r2SCAN run on tetragonal Y₂CdGe₂ (space group P4/mbm), neutral point defect V_Ge, Ge-rich finished: defect formation energy = 1.93 eV
r2SCAN run on hexagonal Eu₅Zr₃S₁₂ (space group P-62m), neutral point defect V_Zr, Zr-rich finished: defect formation energy = 7.65 eV